First-principles data

[r2SCAN+rVV10] Tl2Zn2PuTe4 [C2/m, #12]: sizes of spin moments (with spin-orbit coupling, Pu) = 5.03 μB
[r2SCAN+rVV10] K2Au2NpSe4 [C2/m]: sizes of spin moments (with spin-orbit coupling, Np) = 2.95 μB, net spin moment (with spin-orbit coupling) = 2.88 μB per formula unit
[r2SCAN+rVV10] Cs2CuI8 [P-1, #2]: sizes of spin moments (with spin-orbit coupling, Cu) = 0.28 μB
[r2SCAN+rVV10] TlGeVTe3 [P21/m]: sizes of spin moments (with spin-orbit coupling, V) = 2.08 μB, net spin moment (with spin-orbit coupling) = 2.04 μB per formula unit